DFT results

| compound | space group | system | theory | remark | E<sub>bind</sub> (> 0 is attractive) for (Ti<sub>Hf</sub>–F<sub>i</sub>)<sup>×</sup> formed from Ti<sub>Hf</sub><sup>×</sup> + F<sub>i</sub><sup>×</sup> [eV] |
|---|---|---|---|---|---|
| monoclinic hafnium(IV) oxide | P2<sub>1</sub>/c | titanium atom occupying a hafnium lattice site next to a fluorine interstitial | r2SCAN meta-GGA | the host may rearrange around Ti_Hf–F_i(0); Ti_Hf–F_i can rearrange into a lower defect; the host may rearrange around F_i(0); F_i can rearrange into a lower defect | 0.23 |